Computed values

Task: estimate the r2SCAN+rVV10 result for Mg2Zn3CdSe4Te2 (Cm).
Answer: cell volume per atom 26.6 Å³ per atom